## RuPb2 (space group I4/mcm)
r2SCAN+SOC results
density of states within about 0.4 eV of the Fermi energy: 0.834 states/eV per atom

## FeO6V3 (space group R3, #146)
DFT (PBEsol) results
remark: doubtful: it relaxed to a cell whose proportions differ from the given one's by over 8%
density of states within about 0.4 eV of the Fermi energy: 0.517 states/eV per atom
degree of spin polarisation around E_F: 68.72 %
G_H: 80.32 GPa
modulus of elasticity (Hill average): 213.2 GPa
highest Γ-point phonon frequency of the simulation cell: 610.0 1/cm
largest local magnetic moment (spin contribution): 3.091 μ_B

## Al2Ca2Ga4MgZn (space group C222, #21)
TM results
density of states within about 0.4 eV of the Fermi energy: 0.242 states/eV per atom

## Au2SbTe (space group Cm, #8)
DFT-LDA results
density of states within about 0.4 eV of the Fermi energy: 0.440 states/eV per atom

## Al6As4GaN3 (space group R3m, #160)
r2SCAN+rVV10 results
density of states within about 0.4 eV of the Fermi energy: 0.067 states/eV per atom

## Fe3GaSi2 (space group P6/mmm, #191)
AM05 results
density of states within about 0.4 eV of the Fermi energy: 0.540 states/eV per atom
largest local magnetic moment (spin contribution): 1.540 μ_B

## Lu2O6ScSn3 (space group C2/m, #12)
DFT (PBEsol) results
density of states within about 0.4 eV of the Fermi energy: 0.128 states/eV per atom

## Ag2Cu2LaLuZn6 (space group Imm2, #44), -1.6% biaxial strain parallel to (010)
r2SCAN meta-GGA results
density of states within about 0.4 eV of the Fermi energy: 0.423 states/eV per atom
energy difference ΔE with respect to the unstrained lattice: 4.872 meV atom⁻¹
average in-plane stress (tensile positive): -2.930 GPa